First-principles data

r²SCAN run on low-density amorphous InGaZnO4 (5.24 g/cm³), In atom (neighbours O at 2.05, 2.12, 2.23 and 2.26 Å; nearest metal Ga at 3.11 Å; 2.0 Å from the defect) with the most spin in its sphere at an O vacancy with one H 3.9 Å away (charge 0; as H on metal; the missing O was bonded to 1 In, 2 Ga and 1 Zn; the metals nearest to the vacant site are In at 2.0 Å, Zn at 2.3 Å, Zn at 2.4 Å, In at 2.6 Å and Zn at 3.5 Å) (remark: not checked against measurements; a learned potential made the glass; it may ionize in a larger cell; this method's Ga and In couplings were 30 to 70% too small in two measured radicals; the isotropic part lacks core polarization; this form is never the stable one in HSE06) finished: isotropic hyperfine constant A_iso of ¹¹⁵In = 3222 MHz, smallest-magnitude principal value of the ¹¹⁵In hyperfine tensor = 3161 MHz, intermediate-magnitude principal value of the ¹¹⁵In hyperfine tensor = 3166 MHz, ¹¹⁵In A-tensor principal value (largest by absolute value) = 3338 MHz
r²SCAN run on amorphous In-Zn mixed oxide with a molar In-to-Zn ratio of 2:1, In atom (neighbours O at 2.11, 2.14 and 2.19 Å; H at 1.91 Å; nearest metal Zn at 3.06 Å; 1.91 Å from the defect) with the most spin in its sphere at an O vacancy with one H 3.6 Å away (charge 0; as H on metal; the missing O was bonded to 3 In; the metals nearest to the vacant site are In at 2.0 Å, In at 2.0 Å, In at 2.7 Å, In at 3.4 Å and In at 3.5 Å) (remark: not checked against measurements; a learned potential made the glass; it may ionize in a larger cell; this method's Ga and In couplings were 30 to 70% too small in two measured radicals; the isotropic part lacks core polarization; this form is never the stable one in HSE06) finished: isotropic hyperfine constant A_iso of ¹¹⁵In = 2435 MHz, smallest-magnitude principal value of the ¹¹⁵In hyperfine tensor = 2348 MHz, intermediate-magnitude principal value of the ¹¹⁵In hyperfine tensor = 2350 MHz, ¹¹⁵In A-tensor principal value (largest by absolute value) = 2607 MHz
LAK on r2SCAN geometries run on amorphous In-Zn mixed oxide with a molar In-to-Zn ratio of 1:1, In atom (neighbours O at 2.04, 2.11, 2.12, 2.14 and 2.28 Å; nearest metal Zn at 3.04 Å; 2.24 Å from the defect) at an O vacancy with one H 2.7 Å away (charge 0; as H on metal; the missing O was bonded to 2 In and 1 Zn; the metals nearest to the vacant site are In at 1.7 Å, Zn at 2.1 Å, In at 2.2 Å, In at 3.1 Å and Zn at 3.7 Å) (remark: not checked against measurements; a learned potential made the glass; the isotropic part lacks core polarization; this form is never the stable one in HSE06) finished: isotropic hyperfine constant A_iso of ¹¹⁵In = -27.8 MHz, smallest-magnitude principal value of the ¹¹⁵In hyperfine tensor = -14.6 MHz, intermediate-magnitude principal value of the ¹¹⁵In hyperfine tensor = -33.7 MHz, ¹¹⁵In A-tensor principal value (largest by absolute value) = -35.0 MHz
LAK on r2SCAN geometries run on amorphous In-Ga-Zn oxide (In:Ga:Zn = 1:4:1), In atom (neighbours O at 2.08, 2.12, 2.29 and 2.33 Å; nearest metal Ga at 3.09 Å; 3.02 Å from the defect) with the most spin in its sphere at an O vacancy holding one H (charge 0; as H on metal; the missing O was bonded to 1 In and 2 Ga; nearest metals Ga at 1.7 Å, Ga at 2.1 Å, In at 3.0 Å, Ga at 3.2 Å and Ga at 3.3 Å) (remark: not checked against measurements; a learned potential made the glass; it may ionize in a larger cell; the isotropic part lacks core polarization; this form is never the stable one in HSE06) finished: isotropic hyperfine constant A_iso of ¹¹⁵In = 7672 MHz, smallest-magnitude principal value of the ¹¹⁵In hyperfine tensor = 7582 MHz, intermediate-magnitude principal value of the ¹¹⁵In hyperfine tensor = 7589 MHz, ¹¹⁵In A-tensor principal value (largest by absolute value) = 7846 MHz
LAK on r2SCAN geometries run on amorphous In-Ga mixed oxide with a molar In-to-Ga ratio of 1:1, In atom (neighbours O at 2.10, 2.13, 2.14, 2.15 and 2.25 Å; nearest metal In at 3.17 Å; 7.23 Å from the defect) at an O vacancy holding one H (charge 0; as H on metal; the missing O was bonded to 2 In and 1 Ga; nearest metals Ga at 2.0 Å, In at 2.0 Å, In at 2.1 Å, In at 3.7 Å and Ga at 3.7 Å) (remark: not checked against measurements; a learned potential made the glass; it may ionize in a larger cell; the isotropic part lacks core polarization; this form is never the stable one in HSE06) finished: isotropic hyperfine constant A_iso of ¹¹⁵In = 88.0 MHz, smallest-magnitude principal value of the ¹¹⁵In hyperfine tensor = 87.0 MHz, intermediate-magnitude principal value of the ¹¹⁵In hyperfine tensor = 88.0 MHz, ¹¹⁵In A-tensor principal value (largest by absolute value) = 89.0 MHz
LAK on r2SCAN geometries run on amorphous In-Ga-Zn-O (In:Ga:Zn = 2:1:3), In atom (neighbours O at 2.09, 2.12, 2.18, 2.19 and 2.31 Å; H at 2.06 Å; nearest metal Zn at 3.12 Å; 2.06 Å from the defect) at an O vacancy holding one H (charge 0; as H on metal; the missing O was bonded to 1 In and 2 Zn; nearest metals Zn at 1.9 Å, In at 2.2 Å, Zn at 2.2 Å, In at 2.8 Å and Zn at 3.1 Å) (remark: not checked against measurements; a learned potential made the glass; it may ionize in a larger cell; the isotropic part lacks core polarization; this form is never the stable one in HSE06) finished: isotropic hyperfine constant A_iso of ¹¹⁵In = 69.6 MHz, smallest-magnitude principal value of the ¹¹⁵In hyperfine tensor = 62.5 MHz, intermediate-magnitude principal value of the ¹¹⁵In hyperfine tensor = 63.2 MHz, ¹¹⁵In A-tensor principal value (largest by absolute value) = 83.3 MHz
r²SCAN run on amorphous In-Ga-Zn-O (In:Ga:Zn = 3:1:1), In atom (neighbours O at 2.09, 2.09, 2.16 and 2.24 Å; H at 2.23 Å; nearest metal Ga at 2.83 Å; 2.1 Å from the defect) at an O vacancy with one H 3.0 Å away (charge 0; as H on metal; the missing O was bonded to 2 In, 1 Ga and 1 Zn; the metals nearest to the vacant site are In at 2.0 Å, In at 2.1 Å, In at 2.5 Å, Zn at 2.6 Å and Ga at 3.2 Å) (remark: not checked against measurements; a learned potential made the glass; this method's Ga and In couplings were 30 to 70% too small in two measured radicals; the isotropic part lacks core polarization; this form is never the stable one in HSE06) finished: isotropic hyperfine constant A_iso of ¹¹⁵In = 1328 MHz, smallest-magnitude principal value of the ¹¹⁵In hyperfine tensor = 1283 MHz, intermediate-magnitude principal value of the ¹¹⁵In hyperfine tensor = 1286 MHz, ¹¹⁵In A-tensor principal value (largest by absolute value) = 1415 MHz